Simulation summary

* LaYAl6 [P-6m2]: PBE longitudinal speed of sound in a polycrystal 5.645 km/s, transverse speed of sound in a polycrystal 3.294 km/s, elastic Debye temperature 393.6 K
* BeAl2Ni3 [P-3m1]: PBE longitudinal speed of sound in a polycrystal 6.376 km/s, transverse speed of sound in a polycrystal 3.144 km/s, elastic Debye temperature 470.1 K
* A15 Nb3Si: r2SCAN longitudinal speed of sound in a polycrystal 6.176 km/s, transverse speed of sound in a polycrystal 3.132 km/s, elastic Debye temperature 407.8 K [experiment: Debye temperature = 310 K (A15)]
* ordered In0.625Ga0.125Al0.25Sb [Imm2]: PET-MAD-S 1.6 (machine-learned potential) longitudinal speed of sound in a polycrystal 3.742 km/s, transverse speed of sound in a polycrystal 2.040 km/s, elastic Debye temperature 211.7 K
* rock salt ZnO: PBE longitudinal speed of sound in a polycrystal 6.089 km/s, transverse speed of sound in a polycrystal 3.029 km/s, elastic Debye temperature 467.4 K [experiment: ZnO (P63mc): longitudinal speed of sound = 6350 m/s; ZnO (wurtzite, P63mc): transverse speed of sound = 2945 m/s, or 2.945 km/s, Debye temperature = 416 K (extrapolated to 0 K)]
* Cs2ScInF6 [Fm-3m]: SevenNet-0 (machine-learned potential) longitudinal speed of sound in a polycrystal 3.468 km/s, transverse speed of sound in a polycrystal 1.650 km/s, elastic Debye temperature 200.3 K
* cubic perovskite CaTiO3: rigid-ion Morse (force field) longitudinal speed of sound in a polycrystal 8.959 km/s, transverse speed of sound in a polycrystal 5.149 km/s, elastic Debye temperature 756.7 K [experiment: CaTiO3 (Pnma): Debye temperature = 750 K (calorimetric, from low-temperature heat capacity); CaTiO3 (perovskite, Pnma): longitudinal speed of sound = 8.84 km/s (isotropic aggregate), transverse speed of sound = 5.07 km/s (isotropic aggregate value)]
* B6P5N [P31m]: MACE-MPA-0 (machine-learned potential) longitudinal speed of sound in a polycrystal 9.886 km/s, transverse speed of sound in a polycrystal 5.768 km/s, elastic Debye temperature 852.4 K